- Bi3PS3 in P21/m, (010) surface plane, 10.2 Å thin film: r²SCAN VBM depth below vacuum 4.8 eV
- Ta3TiV2C6 in P3m1, germanium on the carbon site (Ge_C) (site 2 of 6), 1 out of 24: r²SCAN+rVV10 (remark: doubtful: the cells may differ in a second way, such as a distortion that only some of them made, so their differences needn't come from the stated change) energy of substitution 4.3 eV
- hexagonal Fe3Ge, lithium on the germanium site (Li_Ge), 1 out of 6: HSE06 energy of substitution 0.8 eV
- chalcopyrite silver indium telluride, gadolinium on the silver site (Gd_Ag), 1 out of 8: PBEsol+U (remark: doubtful) total magnetic moment per cell 7.627 Bohr magnetons, largest single-site spin moment (m_max) 7.021 Bohr magnetons